## amorphous InGaZnO_x (In/Ga/Zn molar ratio 3/1/2), O atom (bonded to 3 In and 1 Zn at 2.00 to 2.27 Å), sample 1, generated by quenching, no defect introduced
r2SCAN with semicore states results
remark: such values missed their lab check; a learned potential made the glass
oxygen-17 quadrupolar coupling C_Q: -1.74 MHz

## a-Ga2O3, O atom (bonded to 3 Ga at 1.83 to 1.90 Å) (the higher in coupling of 2 such), sample 4, generated by quenching, no defect introduced
r2SCAN meta-GGA results
remark: such values missed their lab check; a learned potential made the glass
oxygen-17 quadrupolar coupling C_Q: 5.25 MHz
η (EFG): 0.26

## bare (110) face of molybdenum, reaction EtSH → C2H5S* + H* (by C-H scission; EtSH = ethanethiol), supercell area of 1.12 nm²
RPBE//r2SCAN+rVV10 results
remark: not checked against measurements
reaction energy with the products still adsorbed, referenced to the separated reactants: -0.78 eV

## AlN(0001) with 3/4 ML NH2 and 1/4 ML NH3 on the top-layer Al atoms, reaction N-H* + Si(nPr)(OMe)3 → N-Si(nPr)(OMe)2* + MeOH (Si(nPr)(OMe)3 = trimethoxy(propyl)silane), A = 1.00 nm², P = 10 Pa
transition-state theory on optB88-vdW//r2SCAN+rVV10 results
remark: r2SCAN+rVV10 missed its lab check on sticking probabilities; a higher saddle may lie on the way; the polar slab has an unscreened field
Arrhenius activation energy of the surface reaction starting from the adsorbed state at 250 °C: 1.69 eV
log10(k/s⁻¹) from the adsorbed state at 250 °C: -6.7
log10(k_rev/s⁻¹) at 250 °C: 6.5
decadic logarithm of the reaction probability per incident molecule at 250 °C: -16.3

## TiO2/HfO2 superlattice (anatase structure, (001) orientation), 1 and 1 cation planes in turn, stress-free, space group C2, the ideal anatase cell's axes a ≤ b
r2SCAN+rVV10 results
remark: not checked against measurements; the cell is polar, so this may be a frozen ferroelectric's response
P_ionic from formal oxidation states: 9.9 μC/cm2

## [Cu(C6H5O7)(H2O)3]- (solvent: water), octahedral, doublet, ligand bound by 1 alcohol OH and 2 carboxyl O, protonated at coordinated alcohol O; ligand, in any protonation state: citrate
B3LYP-D4/C-PCM with no outer waters results
bond distance d(O–H) for the H with the most positive atomic charge: 0.972 Å
zero-point vibrational energy (ZPVE): 501.4 kJ mol⁻¹
CN(Cu): 6

## reaction RuHF4* + H* → RuF4* + H2* on the Ru(0001) surface
optB88-vdW//rev-vdW-DF2 results
remark: this method puts whole depositions too far uphill
surface reaction energy ΔE, each adsorbate in its own cell: 0.24 eV

## α-quartz SiO2 (space group P3221), N on O's site next to Zr on Si's site, charge +2, C1 symmetry
r2SCAN meta-GGA results
length of the defect's N-O bond: 1.328 Å
net integrated spin magnetization: 1 μ_B

## monoclinic HfO2 (space group P21/c), Al on Hf's site, charge +1, no free-carrier scattering, 1e20 defects/cm³, averaged over directions
PBEsol (partly with r2SCAN force constants) + T-matrix and Boltzmann transport results
remark: the same calculation in r2SCAN missed its lab check on dopants that give free carriers; the defect's scattering is probably a little low; the host's anharmonic force constants fit less well than usual; rough, as a distortion around the defect is nearly unstable
κ_lat at 300 K with the defect modeled as a pure force-constant perturbation: 9.25 W/(m·K)

## amorphous oxide of Ga and Zn in the atomic ratio 1:2, O atom (bonded to 4 Zn; 2.93 Å from the defect) at interstitial H (charge -1; as a hydroxyl; nearest metals Zn at 2.4 Å, Ga at 2.4 Å, Zn at 2.4 Å, Zn at 2.7 Å and Zn at 2.7 Å)
LAK on r2SCAN geometries results
remark: such values missed their lab check; a learned potential made the glass; metals trap two of the electrons, and in HSE06 such forms are almost never as stable as charge +1; the sign means little, as η is near 1
oxygen-17 quadrupolar coupling C_Q: -1.55 MHz

## interstitial O in a stack of monoclinic HfO2(001) between TaC(001) electrodes, 2.1 Å from the electrode's outer plane at interface 2, 7.5×10¹³ per cm²
r2SCAN meta-GGA results
remark: one site in one model; only its sign was checked against measurements
electron barrier shift (positive for an increase in effective work function): 0.16 eV

## CH3CH(CH3)OH_ads on copper (111)
rev-vdW-DF2 results
remark: this method missed its lab check on binding energies
harmonic Gibbs free energy of adsorption at 10 Pa and 200 °C: 0.66 eV
harmonic Gibbs free energy of adsorption at 10 Pa and 300 °C: 0.89 eV
harmonic Gibbs free energy of adsorption at 10 Pa and 400 °C: 1.13 eV

## Hf0.5Zr0.5O2 (Pbcn, SG 60) with titanium at 6.25% of cation sites, epitaxial constraint: polar phase (111), biaxial strain +3%, orientation of lowest energy for this phase, 1 SQS, Hf15Zr15Ti2O64
r2SCAN+rVV10 results
remark: not checked against measurements
shortest pseudocubic lattice parameter: 5.016 Å
intermediate pseudo-cubic cell parameter: 5.180 Å
longest pseudocubic lattice parameter: 5.561 Å

## amorphous oxide of Ga and Zn in the atomic ratio 1:1, Ga atom (neighbours O at 1.77, 1.80 and 1.81 Å; nearest metal Zn at 2.93 Å; 2.48 Å from the defect) at an O vacancy (charge +2; the missing O was bonded to 1 Ga and 3 Zn; nearest metals Ga at 2.5 Å, Zn at 2.6 Å, Zn at 2.7 Å, Zn at 2.8 Å and Ga at 3.6 Å)
LAK on r2SCAN geometries results
remark: such values missed their lab check; a learned potential made the glass; includes a lasting rearrangement of the glass
⁷¹Ga NMR quadrupolar coupling parameter C_Q: 59.5 MHz
η (EFG): 0.19

## a-InGaZnO4 at a low density of 4.75 g/cm³, O atom (neighbours Ga at 1.84 Å (which has 3 O), In at 2.14 Å (5 O), In at 2.17 Å (5 O); 2.83 Å from the defect) at interstitial H (charge -1; as H on metal; nearest metals Ga at 1.6 Å, Zn at 2.1 Å, Ga at 3.2 Å, Zn at 3.4 Å and In at 3.7 Å)
r2SCAN meta-GGA results
remark: such values missed their lab check; a learned potential made the glass; usually not the lowest form at this charge; the sign means little, as η is near 1
oxygen-17 quadrupolar coupling C_Q: 4.21 MHz
η (EFG): 0.83

## one niobium atom on an unsupported, defect-free monolayer of 1H-MoS2
RPBE on r2SCAN+rVV10 geometries results
remark: not checked against measurements; a trap on the path costs more to leave; assumes that the spin changes freely
energy barrier for passing through the monolayer from the landing site: 2.37 eV